Simulation summary

Task: estimate the r²SCAN result for a (110)-oriented ordered Hf1.5Ti0.5Pd surface (space group P4mm, #99) (4.6 Å thick film).
Answer: average nearest-neighbor distance ⟨dNN⟩ 2.661 Å, separation of the film's two opposite outermost atomic planes 2.718 Å and minimum nearest-neighbour distance 2.621 Å

Task: estimate the PBEsol+SOC result for a (110)-oriented Rh2TaMg surface (space group P4/mmm, #123) (8.6 Å thick film).
Answer: near-Fermi-level density of states (DOS, window half-width ≈ 0.2 eV) 0.597 states/eV per atom